{"compound": "ZrTi2Ru3", "space_group": "P4/mmm, #123", "method": "HSE06", "remark": "doubtful: it includes the strain energy of another functional's geometry", "energy of formation [eV per atom]": -0.93}
{"compound": "BaSnO2", "space_group": "Pmmn, #59", "method": "WC", "energy of formation [eV per atom]": -2.03}